When Zr on Si's site near the interface of orthorhombic Hf0.5Zr0.5O2(100) on amorphous SiO2 (1.1 Å into the amorphous SiO2 from interface 1, at a site bonded to 4 O) is calculated with HISS (remark: one site in one model; a metastable level in HSE06; involves a charge at which the stack's own anions bond to each other; the same calculation in HSE06 missed its lab check), the defect charge transition energy (+2/+1) above the valence band edge of orthorhombic Hf0.5Zr0.5O2 is 2.41 eV.